Within HSE06, near-interfacial V_O in model 2 of an amorphous SiO₂/InGaZnO₄ bilayer, both layers amorphous (within non-crystalline InGaZnO₄, 0.5 Å from interface no. 1) (remark: one site in one model; a metastable level; the glass itself may hold the carrier; includes a wider rearrangement of the stack; the carrier is trapped on other atoms nearby; this method missed its lab check) is found to have a Fermi level above the amorphous InGaZnO₄ VBM at which charge states -1 and -2 have equal formation energy of 2.58 eV.
Within HISS, N_i near the a-Al₂O₃/a-InGaZnO₄ interface (1.1 Å into the amorphous InGaZnO4 from interface 1, bonded to 1 Ga + 2 O at charge +3, bonded to 1 Al + 1 Ga + 1 O + 1 Zn at charge -1) (remark: one site in one model; a metastable level in HSE06; the glass itself may hold the carrier; not converged with the cell's size; the same calculation in HSE06 missed its lab check) is found to have a Fermi level above the amorphous InGaZnO₄ VBM at which charge states +3 and +2 have equal formation energy of 3.08 eV.
Within HISS, O_i near the a-HfO₂/a-InGaZnO₄ interface (0.7 Å into amorphous InGaZnO₄ from interface 1, bonded to 1 In + 1 O at charge +1 and to 1 Ga + 1 In + 1 Zn at charge -2) (remark: one site in one model; the glass itself may hold the carrier; includes a wider rearrangement of the stack; the defect moves or rebonds away from this site; not converged with the cell's size; its depth differs with its charge; the same calculation in HSE06 missed its lab check) is found to have a Fermi level above the amorphous InGaZnO₄ VBM at which charge states 0 and -2 have equal formation energy of 2.83 eV.